[DFT-r2SCAN] a-Ca0.6Al0.4O1.2 on a GaN substrate (remark: a learned potential made the glass): ρ (insulator) = 2.851 g cm⁻³, optical dielectric constant of the insulator = 2.908
[DFT-r2SCAN] a-BaO on an InGaAs2 substrate (remark: a learned potential made the glass; this method failed its lab check): ρ (insulator) = 5.281 g cm⁻³, optical dielectric constant of the insulator = 3.736
[DFT-r2SCAN] a-Ti0.9Sc0.1O1.95 on a GaN substrate (remark: a learned potential made the glass): ρ (insulator) = 3.324 g cm⁻³, optical dielectric constant of the insulator = 4.482
[DFT-r2SCAN] a-Mg2Nb2O7 on a 4H-SiC substrate (remark: a learned potential made the glass): ρ (insulator) = 3.827 g cm⁻³, optical dielectric constant of the insulator = 3.555
[DFT-r2SCAN] amorphous Al2O3 on GaN (remark: a learned potential made the glass): ρ (insulator) = 3.015 g cm⁻³, optical dielectric constant of the insulator = 2.713
[DFT-r2SCAN] amorphous Nb0.7Al0.3O2.2 on GaP (remark: a learned potential made the glass; this method failed its lab check): ρ (insulator) = 3.624 g cm⁻³, optical dielectric constant of the insulator = 3.648
[DFT-r2SCAN] amorphous Nb2Si2O9 on 4H-SiC (remark: a learned potential made the glass): ρ (insulator) = 3.014 g cm⁻³, optical dielectric constant of the insulator = 2.962
[DFT-r2SCAN] amorphous Ca0.9La0.1O1.05 on GaN (remark: a learned potential made the glass): ρ (insulator) = 3.444 g cm⁻³, optical dielectric constant of the insulator = 3.484